DFT results

crystal	case	theory	remark	result
SiH(NMe2)3 adsorbed on β-Si3N4(0001) with 6.0 NH2 and 6.0 NH per nm²	undissociated, 0.67 molecules/nm²	r2SCAN+rVV10	-	shortest donor-H-to-acceptor distance in N-H···N hydrogen bonds from the surface 2.24 Å; largest change in Si–H bond distance upon adsorption 0.013 Å
HNEtMe adsorbed on amorphous SiO2 with 4.1 OH per nm²	undissociated, 0.69 molecules/nm²	r2SCAN+rVV10	one small patch, and a learned potential made the glass; the surface is metastable, as it has a lower form; at best metastable, as a reacted form is lower in r2SCAN+rVV10	minimum H-bond length, surface O-H···N (H···acceptor distance) 1.48 Å; largest change in C–N bond distance upon adsorption 0.018 Å
H2S adsorbed on the hydroxylated α-Al2O3 (0001) surface (15.3 bridging OH nm⁻²)	undissociated, 0.73 molecules/nm²	r2SCAN+rVV10	-	min. d(H···O), H-bond with the adsorbed molecule's S-H as the donor 1.82 Å; largest change in S–H bond distance upon adsorption 0.034 Å